Computed values

r2SCAN-D4//ωB97X-D3(BJ) run on the gas-phase ion-pair formation e⁻ + InBr → In⁺ + Br⁻ + e⁻ (remark: not checked against measurements) finished: 0 K thermochemical threshold energy = 6.52 eV
CCSD(T)//ωB97X-D3(BJ) run on gas-phase dissociative ionization e⁻ + GaMe(NHMe) → GaMe + NHMe⁺ (rearranged) + 2 e⁻ (remark: not checked against measurements) finished: 0 K thermochemical threshold energy = 7.80 eV
r2SCAN-D4//ωB97X-D3(BJ) run on reaction YOCl(g) + e⁻ → YO⁺(g) + Cl(g) + 2e⁻ (remark: not checked against measurements) finished: 0 K thermochemical threshold energy = 10.81 eV
B2GP-PLYP-D3(BJ)//ωB97X-D3(BJ) run on the gas-phase dissociative electron attachment e⁻ + CoCp(CO)2 → Co(CO)2 + Cp⁻ (remark: not checked against measurements; spin-contaminated) finished: 0 K thermochemical threshold energy = 1.99 eV
r2SCAN-D4//ωB97X-D3(BJ) run on gas-phase dissociative electron attachment e⁻ + TeH(NMe2) → TeH + NMe2⁻ (remark: not checked against measurements) finished: 0 K thermochemical threshold energy = 1.04 eV
r2SCAN-D4//ωB97X-D3(BJ) run on ionizing collision of an electron with a free WO2H molecule producing WO2 + H⁺ + 2e (remark: not checked against measurements) finished: 0 K thermochemical threshold energy = 16.94 eV
B2GP-PLYP-D3(BJ)//ωB97X-D3(BJ) run on the gas-phase dissociative ionization e⁻ + SiMe2(OSiH3) → SiMe2⁺ + SiH3O + 2 e⁻ (remark: not checked against measurements) finished: 0 K thermochemical threshold energy = 12.31 eV
r2SCAN-D4//ωB97X-D3(BJ) run on gas-phase dissociative electron attachment e⁻ + Et2O → CH3CH2OCH2⁻ + CH3, parent molecule: diethyl ether (remark: not checked against measurements) finished: 0 K thermochemical threshold energy = 3.59 eV
PBE0-D3(BJ)//ωB97X-D3(BJ) run on gas-phase DEA channel Rh(O2CH)2 + e⁻ → Rh(O2CH)⁻ + O2CH (remark: not checked against measurements; a ground state's spin is unsure) finished: 0 K thermochemical threshold energy = 2.75 eV
r2SCAN-D4//ωB97X-D3(BJ) run on the gas-phase dissociative electron attachment e⁻ + CClI2 → CI2⁻ + Cl (remark: not checked against measurements) finished: 0 K thermochemical threshold energy = 0.84 eV
B2GP-PLYP-D3(BJ)//ωB97X-D3(BJ) run on the gas-phase dissociative electron attachment e⁻ + ReO2 → ReO + O⁻ (remark: not checked against measurements; a ground state's spin is unsure; lacks the spin-orbit correction) finished: 0 K thermochemical threshold energy = 5.61 eV
PBE0-D3(BJ)//ωB97X-D3(BJ) run on reaction SiFClBr2(g) + e⁻ → SiFBr2⁺(g) + Cl(g) + 2e⁻ (remark: not checked against measurements) finished: 0 K thermochemical threshold energy = 12.57 eV
PBE0-D3(BJ)//ωB97X-D3(BJ) run on the gas-phase dissociative electron attachment e⁻ + SbOBr2 → SbOBr⁻ + Br (remark: not checked against measurements) finished: 0 K thermochemical threshold energy = -0.65 eV
B2GP-PLYP-D3(BJ)//ωB97X-D3(BJ) run on the gas-phase dissociative electron attachment e⁻ + isoprene → CH3C(CH2)CHCH + H⁻, parent molecule: 2-methyl-1,3-butadiene (remark: not checked against measurements) finished: 0 K thermochemical threshold energy = 4.17 eV
r2SCAN-D4//ωB97X-D3(BJ) run on WO⁻ formation by electron attachment to gas-phase WOS with loss of a neutral sulfur atom (remark: not checked against measurements; a ground state's spin is unsure) finished: 0 K thermochemical threshold energy = 4.24 eV
ωB97M-V//ωB97X-D3(BJ) run on the gas-phase ion-pair formation e⁻ + FeI(CO)2 → FeI(CO)⁻ + CO⁺ + e⁻ (remark: not checked against measurements; unsure, as CCSD(T) disagrees; spin-contaminated) finished: 0 K thermochemical threshold energy = 13.50 eV
PBE0-D3(BJ)//ωB97X-D3(BJ) run on gas-phase dissociative electron attachment e⁻ + InMe3 → InMe2 + CH3⁻ (remark: not checked against measurements) finished: 0 K thermochemical threshold energy = 2.67 eV
CCSD(T)//ωB97X-D3(BJ) run on dissociative attachment process e + CHFBr2 → F⁻ + CHBr2 in the gas phase (remark: not checked against measurements) finished: 0 K thermochemical threshold energy = 1.22 eV
ωB97M-V//ωB97X-D3(BJ) run on gas-phase dissociative ionization e⁻ + IrMe(CO)2 → Ir(CO)2 + CH3⁺ + 2 e⁻ (remark: not checked against measurements) finished: 0 K thermochemical threshold energy = 11.98 eV
PBE0-D3(BJ)//ωB97X-D3(BJ) run on reaction GeOF2(g) + e⁻ → GeF2⁺(g) + O(g) + 2e⁻ (remark: not checked against measurements) finished: 0 K thermochemical threshold energy = 14.23 eV
CCSD(T)//ωB97X-D3(BJ) run on reaction GeHBr3(g) + e⁻ → GeBr3⁺(g) + H(g) + 2e⁻ (remark: not checked against measurements) finished: 0 K thermochemical threshold energy = 11.29 eV
PBE0-D3(BJ)//ωB97X-D3(BJ) run on gas-phase ion-pair formation e⁻ + B(OEt)3 → B(OEt)2⁺ + OEt⁻ + e⁻ (remark: not checked against measurements) finished: 0 K thermochemical threshold energy = 9.80 eV
ωB97M-V//ωB97X-D3(BJ) run on gas-phase ion-pair formation e⁻ + Sb(SiMe3) → Sb⁻ + SiMe3⁺ + e⁻ (remark: not checked against measurements) finished: 0 K thermochemical threshold energy = 7.37 eV
CCSD(T)//ωB97X-D3(BJ) run on gas-phase DEA pathway from Se(OH)2 to the fragment anion OH⁻ and its neutral counterpart Se(OH) (remark: not checked against measurements) finished: 0 K thermochemical threshold energy = 1.12 eV
CCSD(T)//ωB97X-D3(BJ) run on gas-phase dissociative ionization e⁻ + GeHEt2 → GeHEt + C2H5⁺ + 2 e⁻ (remark: not checked against measurements) finished: 0 K thermochemical threshold energy = 10.08 eV
B2GP-PLYP-D3(BJ)//ωB97X-D3(BJ) run on the gas-phase ion-pair formation e⁻ + CrO2(OH)2 → CrO2(OH)⁺ + OH⁻ + e⁻ (remark: not checked against measurements) finished: 0 K thermochemical threshold energy = 11.63 eV
r2SCAN-D4//ωB97X-D3(BJ) run on gas-phase dissociative electron attachment e⁻ + MoCp(OH)2 → Mo(OH)2 + Cp⁻ (remark: not checked against measurements; a ground state's spin is unsure) finished: 0 K thermochemical threshold energy = 1.63 eV
PBE0-D3(BJ)//ωB97X-D3(BJ) run on dissociative attachment process e + AlCl2(SH) → Cl⁻ + AlCl(SH) in the gas phase (remark: not checked against measurements) finished: 0 K thermochemical threshold energy = 1.32 eV
B2GP-PLYP-D3(BJ)//ωB97X-D3(BJ) run on the gas-phase dissociative ionization e⁻ + ScCl3(NHMe2) → ScCl3⁺ + HNMe2 + 2 e⁻ (remark: not checked against measurements) finished: 0 K thermochemical threshold energy = 12.85 eV
PBE0-D3(BJ)//ωB97X-D3(BJ) run on the gas-phase dissociative ionization e⁻ + BCl(NMe3) → BCl + NMe3⁺ + 2 e⁻ (remark: not checked against measurements) finished: 0 K thermochemical threshold energy = 8.19 eV
PBE0-D3(BJ)//ωB97X-D3(BJ) run on ionizing collision of an electron with a free SeCl4 molecule producing SeCl3 + Cl⁺ + 2e (remark: not checked against measurements) finished: 0 K thermochemical threshold energy = 14.84 eV
ωB97M-V//ωB97X-D3(BJ) run on gas-phase ion-pair formation e⁻ + SnMe3(CF3) → SnMe2(CF3)⁺ + CH3⁻ + e⁻ (remark: not checked against measurements) finished: 0 K thermochemical threshold energy = 10.10 eV